CoGeMn (P63mc), (10-12) surface plane by r²SCAN (remark: on the first side of (10−12), next to Co and Mn) -> r2SCAN dissociative adsorption energy of NH3 (adjacent fragments) -0.57 eV
HgLi4Mg (P21/m), (001) surface plane by r²SCAN (remark: on (001), N next to Li, H to Li and Mg) -> r2SCAN dissociative adsorption energy of NH3 (adjacent fragments) -1.75 eV